MoNBr adsorbed on the Mo/N-terminated (001) surface of β-Mo2N
functional: rev-vdW-DF2
shortest Mo-Mo bond length at the adsorbate/surface interface: 2.66 Å
smallest bond length between Br of the adsorbate and Mo of the surface: 2.71 Å
smallest bond length between N of the adsorbate and Mo of the surface: 1.99 Å
r(Mo–Br) within the adsorbate: 2.58 Å
r(Mo–N) within the adsorbate: 1.77 Å

gas-phase dissociative ionization e⁻ + AlMe(NH3) → AlMe⁺ + NH3 + 2 e⁻
functional: r2SCAN-D4//ωB97X-D3(BJ)
remark: not checked against measurements
thermochemical onset at 0 K: 8.04 eV

the aqueous conversion of [CeF3(OH)]⁻ (tetrahedral, doublet) to [CeF3(OH)(H2O)2]⁻ (octahedral, doublet), balanced by liquid water
functional: r2SCAN-D4/SMD//B3LYP-D4 with no outer waters
remark: not checked against measurements; Ce's f orbital was held fixed, which can move it by several kJ/mol
standard Gibbs free energy change at 25 °C: 0.4 kJ/mol

the gas-phase dissociative electron attachment e⁻ + CClBr2 → CBr2⁻ + Cl
functional: PBE0-D3(BJ)//ωB97X-D3(BJ)
remark: not checked against measurements
thermochemical onset at 0 K: 1.15 eV

non-crystalline InGaZnO4, O atom (bonded to 1 In, 1 Ga and 1 Zn; 2.72 Å from the defect) at an O vacancy holding one H (charge -1; as H on metal; the missing O was bonded to 2 Ga and 1 Zn; nearest metals Zn at 1.6 Å, Ga at 1.8 Å, Ga at 1.9 Å, Zn at 3.2 Å and In at 3.3 Å)
functional: r2SCAN meta-GGA
remark: such values missed their lab check; a learned potential made the glass; it may ionize in a larger cell; metals trap two of the electrons, and in HSE06 such forms are almost never as stable as charge +1
oxygen-17 quadrupolar coupling C_Q: 4.12 MHz
η (EFG): 0.74

rutile TiO2, (110) film clamped to the lattice of IrO2, space group Cmm2
functional: DFT (PBEsol)
remark: not checked against measurements
strain energy relative to the unstrained cell: 128.3 meV per formula unit
average in-plane normal stress (positive in tension): 5.3 GPa
εin-plane imposed through the basal lattice constant (tensile strain positive): -2.63 %
strain applied to the film plane via the c lattice parameter (tension positive): 7.32 %

H_i in a-In-Ga-Zn-O (In:Ga:Zn = 1:2:1), 171-atom model no. 8
functional: HSE06 (relaxed in HSE06)
remark: a learned potential made the glass; the activation energy is too high, to judge by measurements
activation energy for long-range migration out of the deepest trap site, charge +1: 1.69 eV

anatase TiO2:B,F (1 B replacing Ti, 1 F replacing O, 8-formula-unit cell), lowest-energy configuration found, zero stress, space group P1, axes of the ideal anatase cell with a ≤ b
functional: r2SCAN+rVV10
remark: this method missed its lab check; the cell is polar, so this may be a frozen ferroelectric's response
ω_soft (E ∥ a): 91 cm⁻¹
ω_soft (E ∥ b): 235 cm⁻¹
frequency of the soft mode polarized along c: 280 cm⁻¹
ratio of the soft-mode dielectric strength to the ionic permittivity along a: 0.11
relative contribution of the soft mode to the lattice dielectric constant along b: 0.13
fraction of the c-axis ionic permittivity due to the soft mode: 0.16

Pca2₁ HfO2 with La on 12.5% and Nb on 12.5% of the cation sites, 0 GPa, one Hf24La4Nb4O64 quasirandom supercell, spatially uniform +P to −P switching, cross-plane oxygen motion through Pbcm
functional: r2SCAN+rVV10
V‡ per cation site: 33.93 Å³
calculated Eg (at the transition state): 3.34 eV

charge-compensated Ca-doped tetragonal HfO2 (P42/nmc) with Ca on 3.12% of cation sites and vacancies on 1.56% of O sites, 0% biaxial strain relative to the polar phase's (001) plane, lowest-energy orientation for this phase, one Hf31CaO63 SQS cell
functional: DFT (PBEsol)
remark: the same calculation in r2SCAN+rVV10 missed its lab check; linear only in small fields; functionals disagree widely
orientationally averaged static dielectric constant, clamped cell: 114.1
static permittivity normal to the film at fixed strain, with its fourfold axis in the film's plane: 196.6
lowest eigenvalue of the clamped static dielectric tensor: 20.3
intermediate principal static dielectric constant (strain-clamped): 86.0
highest principal static relative permittivity at constant strain: 236.0

Heusler ScCu2Ga, structure optimized with r2SCAN
functional: HSE06 + Boltzmann transport with a constant mean free path
remark: the same calculation in r2SCAN missed its lab check
initial slope dρ_H/dB of the ordinary Hall resistivity at 295 K (negative if electron-like): 2.37 ×10⁻¹⁰ m³/C

L12 Al3Sc (Pm-3m), Fe on Sc's site
functional: DFT (PBEsol)
remark: not checked against measurements
change in defect formation energy at -1.5% volumetric strain under hydrostatic deformation: -85 meV
change in defect formation energy at +1.5% volumetric strain under hydrostatic deformation: 81 meV
change in defect formation energy at -2% biaxial strain in the (001) plane: -211 meV
change in defect formation energy at +2% biaxial strain in the (001) plane: 137 meV
formation energy relative to the unstrained crystal at -1% strain under [100] uniaxial stress: -40 meV
formation energy relative to the unstrained crystal at +1% strain under [100] uniaxial stress: 30 meV

metal–ferroelectric–metal stack (P4mm PbTiO3 (001) film, TiN (001) electrodes, short-circuited), 17 cation planes thick, ending in PbO, rock-salt TiN strained to fit the film, abrupt single-domain model, planes counted from the interface that the polarization points away from
functional: r2SCAN+rVV10
remark: not checked against measurements; the electrode is strained by up to 8.1%
cation ⟨q_Bader⟩ in cation layer 7: 1.42 e
cation ⟨q_Bader⟩ in cation layer 8: 2.28 e
cation ⟨q_Bader⟩ in cation layer 9: 1.43 e
cation ⟨q_Bader⟩ in cation layer 10: 2.28 e
cation ⟨q_Bader⟩ in cation layer 11: 1.43 e
cation ⟨q_Bader⟩ in cation layer 12: 2.28 e

amorphous In-Ga-Zn oxide (In:Ga:Zn = 4:2:3), O atom (bonded to 4 In; 3.10 Å from the defect) at interstitial H (charge -1; as H on metal; nearest metals Zn at 1.6 Å, In at 2.1 Å, In at 2.9 Å, In at 3.0 Å and In at 3.1 Å)
functional: r2SCAN meta-GGA
remark: not checked against measurements; a learned potential made the glass; usually not the lowest form at this charge; without the cell's charged background, about 0.2 eV higher per unit of positive charge; with the core hole its sign may differ
initial-state contribution to the O 1s binding energy shift from the average over O atoms in the defect-free film: -0.32 eV
O 1s binding energy shift without final-state effects, relative to the same atom in the absence of the defect: -0.15 eV

CH3N(CH3)CH2CH(CH2)O adsorbed on Al-terminated θ-CuAl2(001)
functional: RPBE//rev-vdW-DF2
remark: the same calculation in rev-vdW-DF2 missed its lab check; the surface itself rearranges
E_form using CH4, H2O, NH3 and H2 gases as references: 4.86 eV

[Fe(NH2OH)(H2O)5]2+ in water, octahedral, quintet, ligand bound by 1 O on N, protonated at amine N; ligand, in any protonation state: hydroxylamine
functional: B3LYP-D4/C-PCM with no outer waters
bond length from Fe to the ligand's O on N: 2.026 Å
shortest Fe–OH2 bond length: 2.167 Å
max. iron–water bond length r(Fe–Ow): 2.208 Å